According to SevenNet-0 (machine-learned potential), Al2CS (R3m) has a volume of 15.6 Å³ per atom. At the r2SCAN level, substitutional P on the N site (site 3 of 3) in Zr6CN5 (P2/m) (substitution level 1/10) shows a density of states within about 0.4 eV of the Fermi level of 0.304 states/eV per atom. According to r2SCAN, Sc2GeSiO7 (Cm) has a theoretical widest gap near the Fermi level of 5.019 eV and a theoretical gap between filled and empty levels of 5.019 eV. According to LDA, a sheet of ZrSSe has an electron affinity of 5.47 eV. According to PBEsol, hexagonal NiSb has a density of states within about 0.2 eV of the Fermi level of 0.503 states/eV per atom and a mean Fermi velocity of 6.155 10⁵ m/s. At the r2SCAN level, the MnCo2(0001) surface (P-3m1) (d_slab = 17.6 Å) (remark: doubtful) shows a density of states within about 0.2 eV of the Fermi level of 1.465 states/eV per atom. As measured, SiO2 (amorphous) has an ionisation energy of 9.4 eV. At the PBE level, the SiO2(110) surface (I-4) (d_slab = 12.5 Å) shows an ionization potential of 8.09 eV. At the HSE06@PBE level, the ordered Cs0.5Rb0.5H(11-20) surface (R-3m) (d_slab = 4.4 Å) shows a theoretical smallest direct gap of 3.186 eV. At the LDA level, BaSrRuO4 (I4mm) shows a density of states within about 0.4 eV of the Fermi level of 0.478 states/eV per atom. According to PET-MAD-S 1.6 (machine-learned potential), substitutional S on the C site in rock-salt VC (Fm-3m) (substitution level 1/16) has a substitution energy of 0.57 eV. At the LDA level, the anatase-type SnO2(100) surface (d_slab = 6.0 Å) shows a mean distance to the nearest neighbour of 1.997 Å, a distance between the film's outermost nuclei of 4.696 Å and a shortest distance between two atoms of 1.936 Å. According to LDA, the BaZnAsF(100) surface (P4/nmm) (d_slab = 4.2 Å) has a theoretical band gap of 0.95 eV.